r2SCAN gives Si incorporated on the Zn sublattice adjacent to Cu incorporated on the Zn sublattice in B4 zinc(II) oxide (charge +1, C1 symmetry, local vibrational mode: the 3rd highest of 6) (remark: its lab check passed, but had no case like this) a change in harmonic wavenumber when the defect's silicon-28 atom is replaced by silicon-30 of -11.7 cm-1.
r2SCAN+rVV10 with HSE06 band edges predicts that Ag incorporated on the In sublattice in AlAs4In3 in P-43m (chemically ordered alloy, elemental reservoirs (Δμ_i = 0 for all species)) (remark: not checked against measurements) has a ΔH_f (E_F = E_VBM + E_g/2) of 2.32 eV and a lowest-formation-energy charge state at midgap of -1 e.
r2SCAN predicts that an unsupported nanowire of diameter 0.48 nm with its axis along [110], made of Al3Hf in I4/mmm (D0_22, 6-atom repeat unit (Al4Hf2)) (remark: this method missed its lab check on elements' work functions; partly reconstructed from the ideal cut; magnetic here, unlike the bulk, perhaps spuriously) has a work function of 4.03 eV.
r2SCAN+rVV10 on rescaled rev-vdW-DF2 geometries gives Sn substituted for one Ti atom 4.2 Å below the TiN(100) surface (remark: the same calculation in rev-vdW-DF2 missed its lab check on pure metals) an impurity formation energy E_form for Sn in place of Ti, relative to the elemental solids α-Sn and Ti of 7.07 eV.
HSE06 on r2SCAN geometries gives a Ga atom (neighbours O at 1.78, 1.83 and 1.88 Å; H at 2.08 Å; nearest metal In at 2.72 Å; 2.08 Å from the defect) at an O vacancy holding one H (charge 0; as H on metal; the missing O was bonded to 2 In and 1 Ga; nearest metals In at 2.0 Å, In at 2.1 Å, Ga at 2.2 Å, Ga at 3.4 Å and In at 3.5 Å) in a-InGaZnO4 (cooling rate 270 K/ps) (remark: not checked against measurements; a learned potential made the glass; the structure isn't a minimum in HSE06; this method's Ga and In couplings were 30 to 70% too small in two measured radicals; the isotropic part lacks core polarization; this form is never the stable one in HSE06) an A_iso(⁶⁹Ga) of 486 MHz, a ⁶⁹Ga principal hyperfine coupling (smallest in magnitude) of 448 MHz, an intermediate-magnitude ⁶⁹Ga A-tensor principal component of 454 MHz and a largest-magnitude ⁶⁹Ga A-tensor principal component of 556 MHz.
PBE0-D3(BJ)/SMD//B3LYP-D4 predicts that the aqueous oxidation of the Si-Si bond of Si(SiH3)2F-SiH3 (a cluster model of silicon) by H2O2 with NH3 (3 further explicit waters, etchant at 1 mol/L, its parts already together, multistep oxidation) (remark: this method missed its lab check) has a maximum Gibbs energy rise from the reactants or any minimum to a later transition state at 25 °C of 29.6 kJ mol⁻¹ and a common logarithm of the transition-state theory (TST) rate per bond per second with 1 molar pre-associated etchant at 25 °C of 7.6.
PBE0-D3(BJ) on r2SCAN+rVV10 geometries gives one He atom in CaMgSi2O6 glass (most stable site in a single supercell, center 2.6 Å from the nearest unperturbed host atom, shortest guest–host distance d(He–O) = 2.63 Å) (remark: not checked against measurements; a learned potential made the glass) a gas insertion energy E_ins (w.r.t. the free gas, negative for binding) of 0.10 eV.
ωB97M-V/C-PCM//B3LYP-D4 gives Si–N bond scission in aqueous SiF3-NHSi(CH3)3, a molecular model of SiCN, by H2O with the aid of H3PO4 (microsolvated by 3 extra waters, 1 mol/L etchant, associative route) (remark: this method missed its lab check) a free energy of the pre-reaction complex with respect to the isolated reactants at 25 °C of 36.9 kJ mol⁻¹, a relative Gibbs energy of TS1 (Si-O formation, 25 °C, separated reactants taken as zero) of 43.0 kJ mol⁻¹, a Gibbs free energy of the first intermediate (adduct) relative to the separated reactants at 25 °C of 34.5 kJ mol⁻¹, a G(TS2) − G(separated reactants) for H transfer at 25 °C of 32.5 kJ mol⁻¹, a Gibbs free energy of the second intermediate (adduct) relative to the separated reactants at 25 °C of -10.7 kJ mol⁻¹ and a Gibbs energy of the third activated complex (Si-O bond forming) minus the summed Gibbs energies of the individual reactants at 25 °C of 3.5 kJ mol⁻¹.
r2SCAN+rVV10 predicts that tetragonal (P42/nmc) HfO2 with Eu on 18.8% of the cation sites and compensating vacancies on 4.69% of the O sites (stress-free, one quasi-random Hf26Eu6O61 cell) (remark: not checked against measurements; the tetragonal cell is distorted, and is tetragonal only on average; the atoms moved further after the cell was relaxed, which leaves some stress; nearer to cubic than to tetragonal) has an average high-frequency dielectric constant ε_∞ of 4.62.
PBEsol ΔSCF on r2SCAN+rVV10 geometries predicts that a surface Pd atom (bonded to 9 Pd, and to 2 C of the adsorbate; 0.3 Å above the adsorbate-free surface's top heavy atom) beside intact adsorbed Ru(EtCp)2 on bare Pd(111) (coverage 0.95 per nm²) (remark: its lab check passed, but had no case like this; partly dissociated, with a bond stretched by over 18%) has a Pd 3d5/2 binding energy (referenced to the Fermi level, calibrated to one measured line) of 335.55 eV and a Pd 3d5/2 binding energy shift relative to the substrate peak of 0.46 eV.
r2SCAN on HSE06 geometries predicts that Hg incorporated on the Ge sublattice in rutile germania in P4_2/mnm (charge -1, spin 1/2, about D2h symmetry, nucleus: Hg with 6 O at 2.09 to 2.15 Å, part of the defect and with the most spin) (remark: the isotropic part lacks core polarization) has a ¹⁹⁹Hg isotropic hyperfine coupling constant A_iso of -1101 MHz and an anisotropic ¹⁹⁹Hg hyperfine constant b (A∥ = a + 2b) of -176 MHz.
r2SCAN+rVV10 on rescaled rev-vdW-DF2 geometries gives atomic O on the Ni-terminated δ-Ni2Si(100) surface (a, b, c labelled so that b < a < c, 1.9 O atoms per square nanometre, lowest-energy site) (remark: the same calculation in rev-vdW-DF2 missed its lab check on pure metals; the clean slab may be magnetic) an energy of adsorption per O atom from H2O gas with release of H2 gas (negative for an exothermic process) of -0.32 eV.
DD-PBE0 on r2SCAN geometries predicts that Ru_i in amorphous Sc2O3 (charge state +4, E_F at midgap, averaged over the lowest-energy site of each cell) (remark: not checked against measurements; a learned potential made the glass) has a solution energy relative to a free ruthenium atom of -2.11 eV.
harmonic transition-state theory on RPBE//rev-vdW-DF2 predicts that the reaction WCp2* → W(Cp)* + (Cp)* on W(110) (remark: an adsorbate's ring lies on the surface, and has nearly left its metal) has a log10 of the forward rate constant in s⁻¹ at 200 °C of 5.4, a log10 of the forward rate constant in s⁻¹ at 300 °C of 6.8 and a log10 of the forward rate constant in s⁻¹ at 400 °C of 7.8.
HSE06 on r2SCAN geometries gives an In atom (bonded to 5 O; 3.31 Å from the defect) at interstitial H (charge -1; as a hydroxyl; nearest metals In at 2.5 Å, In at 2.6 Å, In at 2.8 Å, In at 2.9 Å and In at 3.3 Å) in amorphous indium-zinc oxide (1:2 In:Zn) (remark: such values missed their lab check, which had only other elements; a learned potential made the glass; metals trap two of the electrons, and in HSE06 such forms are almost never as stable as charge +1; includes a lasting rearrangement of the glass) a ¹¹⁵In NQCC (C_Q) of 323 MHz.
rev-vdW-DF2 gives a 5-layer stack of H-MoTe2 in AbA CaC BcB CaC AbA stacking (sites labeled bottom to top, uppercase for anions and lowercase for cations) (remark: not checked against measurements; sensitive to the choice of valence shells) an interlayer distance between the facing atomic planes of layers 1 and 2 from the bottom of 3.439 Å, an interlayer distance between the facing atomic planes of layers 2 and 3 from the bottom of 3.444 Å, an interlayer distance between the facing atomic planes of layers 3 and 4 from the bottom of 3.444 Å and an interlayer distance between the facing atomic planes of layers 4 and 5 from the bottom of 3.439 Å.